Computed values

Within r²SCAN, Sc-doped β-Ga2O3 (C2/m, 8.33% of Ga sites substituted, 3.2×10²¹ cm⁻³) (periodically repeated neutral dopants, site with 6 O neighbors, r2SCAN lattice constants of the pristine host, no SOC) (remark: the same calculation in HSE06 missed its lab check) is found to have a computed energy gap change due to doping, between the band edges of host character of 0.315 eV.
Within LAK on r2SCAN geometries, β-Ga2O3 (C2/m) with Hf on 2.5% of the Ga sites (9.5×10²⁰ cm⁻³) (periodic array of neutral dopants, site beside 6 O, at the undoped r2SCAN lattice, no spin-orbit coupling) (remark: the same calculation in HSE06 missed its lab check) is found to have a computed energy gap change due to doping, between the band edges of host character of 0.071 eV.
In2O3 (Ia-3) with Si on 3.12% of the In sites (9.5×10²⁰ cm⁻³) (periodic array of neutral dopants, site beside 6 O, at the undoped r2SCAN lattice, site symmetry -3, no spin-orbit coupling) was studied in LAK on r2SCAN geometries (remark: the same calculation in HSE06 missed its lab check; another form is close in energy, and other methods may prefer it), where its computed energy gap change due to doping, between the band edges of host character equals -0.086 eV.
F-43m InAs with [Si_As] = 1.1×10²¹ cm⁻³ (6.25% of As sites) (ordered doping with neutral centers, lattice parameters constrained to undoped r2SCAN+rVV10 values, excluding spin-orbit coupling) was studied in LAK on r2SCAN geometries (remark: the same calculation in HSE06 missed its lab check), where its computed energy gap change due to doping, between the band edges of host character equals 0.021 eV.